Compound & Functional & Remark & Result \\
\hline
hafnium yttrium oxide glass (Hf₀.₉₂Y₀.₀₈O₁.₉₆) & r²SCAN+rVV10 & a learned potential made the glass & mass density ρm 9.249 g/cm³; Young's modulus (Y) 151 GPa; average number of nearest neighbors per cation 6.47; mean bond length ⟨d⟩ 2.123 Å; ΔE_form -3.75 eV/atom \\
amorphous Al93Si7 oxynitride with 39% N & r²SCAN with HSE06's shift & a learned potential made the glass & calculated optical band gap (Tauc) 4.37 eV; n (λ = 633 nm) 1.836 \\